Ca2BeN2 (space group I4/mmm); PET-OMAD-S (machine-learned potential); largest normal-mode wavenumber at the simulation cell's Brillouin-zone center: 1215 cm^-1
Cs2KMoBrF5 (space group I4mm), +3% biaxial strain parallel to (001); DFT (PBEsol); lowest zone-centre optic mode frequency (negative when imaginary): 45.88 cm^-1